crystal	symmetry	case	functional	remark	result
GaIn$_2$Pt$_5$	Pbam, orthorhombic	-	PET-OMat-S (machine-learned potential)	-	volume 16.7 Å³/atom
SnSi$_3$CGe$_3$	Pmm2, orthorhombic	phosphorus dopant on a carbon site (P$_{\mathrm{C}}$), substituted fraction x = 1/4	PET-MAD-S 1.6 (machine-learned potential)	-	ΔE$_{sub}$ -1.76 eV
AlAg	P4/mmm, tetragonal	-	r2SCAN	-	D(E) averaged from about 0.2 eV below to about 0.2 eV above E$_F$ 0.323 states/eV per atom
IrAu8	I4/mmm	(110) surface, 18.2 Å film	HSE06	-	work function Φ 5.07 eV
In$_5$PtBa	P4/mmm, tetragonal	neutral platinum monovacancy (V$_{\mathrm{Pt}}$), 28-atom supercell, referenced to the pure elements	r2SCAN	-	energy of formation 2.56 eV
CaYRh4Ge4	Cmmm, orthorhombic	substitutional cobalt impurity at the rhodium site, substitution level 1/12	vdW-DF	doubtful: it includes the strain energy of another functional's geometry	ΔE$_{sub}$ 0.84 eV
Sn$_2$In$_4$Au$_3$	I$\bar{4}$m2, tetragonal	neutral carbon in an interstitial position (C$_{\mathrm{i}}$), 45-site supercell	HISS	-	D(E) averaged from about 0.4 eV below to about 0.4 eV above E$_F$ 0.290 states/eV per atom
In$_2$ScN$_3$	P3m1, trigonal	-	PET-MAD-S 1.6 (machine-learned potential)	-	elastic tensor component C$_{44}$ 42.33 GPa; VRH Poisson's ratio 0.332; longitudinal sound speed in the polycrystalline material 5.953 km s⁻¹; shear sound speed (polycrystalline) 2.985 km s⁻¹; Debye temperature Θ$_D$ from the average sound velocity 401.8 K
ZrY$_6$O$_{12}$	R$\bar{3}$, rhombohedral	neutral native oxygen interstitial (O$_{\mathrm{i}}$), 38-atom supercell, referenced to the pure elements	PBEsol	-	energy of formation 0.35 eV
NiSc$_2$Mg	P4/mmm, tetragonal	neutral scandium monovacancy (V$_{\mathrm{Sc}}$), 32-site supercell	r2SCAN	-	D(E) averaged from about 0.4 eV below to about 0.4 eV above E$_F$ 0.681 states/eV per atom
Ti4P3	I-43d	S substituting for P, 1 in 12	r2SCAN+SOC	-	ΔE$_{sub}$ -0.04 eV
CoFe$_2$Sr$_3$O$_9$	P$\bar{3}$m1, trigonal	potassium dopant on a strontium site (K$_{\mathrm{Sr}}$) (site 2 of 2), substituted fraction x = 1/9	r2SCAN	-	ΔE$_{sub}$ 4.37 eV